{"compound": "amorphous Ga-Zn-O with Ga:Zn = 1:2", "system": "Zn atom (bonded to 4 O at 1.88 to 2.40 Å), defect-free, quenched sample 4", "method": "HSE06 on r2SCAN geometries", "remark": "such values missed their lab check; a learned potential made the glass", "zinc-67 quadrupolar coupling C_Q [MHz]": 48.2}